Q: What does HSE06+SOC give for the InP–GaSb heterointerface on a (001) InAs0.5P0.5 substrate?
A: The conduction band offset ΔE_c (positive if lower in InP) is 0.530 eV, the valence band offset ΔE_v (positive if lower in GaSb) is -1.04 eV, the calculated band gap E_g of InP is 1.20 eV and the calculated band gap E_g of GaSb is 0.688 eV.

Q: What does HSE06+SOC give for the GaSb–In0.3125Ga0.6875As0.4375Sb0.5625 heterointerface on a (001) GaSb substrate?
A: The conduction band offset ΔE_c (positive if lower in GaSb) is -0.460 eV, the valence band offset ΔE_v (positive if lower in In0.3125Ga0.6875As0.4375Sb0.5625) is 0.130 eV, the calculated band gap E_g of GaSb is 0.589 eV and the calculated band gap E_g of In0.3125Ga0.6875As0.4375Sb0.5625 is 0.259 eV.

Task: estimate the HSE06+SOC result for the SiGe (Ge fraction 0.75)–SiGe (Ge fraction 0.53125) heterointerface on a (001) Si0.5Ge0.5 substrate.
Answer: conduction band offset ΔE_c (positive if lower in Si0.25Ge0.75) -0.115 eV, valence band offset ΔE_v (positive if lower in Si0.46875Ge0.53125) 0.232 eV, calculated band gap E_g of Si0.25Ge0.75 0.848 eV and calculated band gap E_g of Si0.46875Ge0.53125 0.965 eV

Task: estimate the HSE06+SOC result for the CdMgTe (Cd fraction 0.1875)–Hg0.6875Cd0.125Mg0.1875Te heterointerface on a (001) CdTe substrate.
Answer: conduction band offset ΔE_c (positive if lower in Cd0.1875Mg0.8125Te) -1.39 eV, valence band offset ΔE_v (positive if lower in Hg0.6875Cd0.125Mg0.1875Te) -0.734 eV, calculated band gap E_g of Cd0.1875Mg0.8125Te 2.54 eV and calculated band gap E_g of Hg0.6875Cd0.125Mg0.1875Te 0.414 eV